Computed values

| Crystal | Symmetry | Method | Result |
|---|---|---|---|
| Ba2Sr2BeO5 | P-1, #2 | r2SCAN meta-GGA | magnetic moment 0.0 μB per atom |
| Ir2PdGe | I4/mcm, #140 | r2SCAN meta-GGA | magnetic moment 0.0 μB per atom |
| K2Nb5O9 | P4/mmm, #123 | r2SCAN meta-GGA | formation energy -2.6 eV per atom |
| Mn3FeGe3 | P4/nmm, #129 | r2SCAN meta-GGA | calculated band gap 0.0 eV |